GW (G₀W₀@PBE) predicts that Sr2TiSnO6 [I4/m, #87] has a calculated direct gap E_g,dir of 4.626 eV.
r2SCAN+rVV10 predicts that calcite-type InBO3 [R-3c] has a calculated direct gap E_g,dir of 4.083 eV.
PBEsol gives YIn2Al2N5 [Cm, #8] a calculated direct gap E_g,dir of 1.276 eV.
LDA gives CaAu2Se4 [I41/a] a calculated direct gap E_g,dir of 0.416 eV.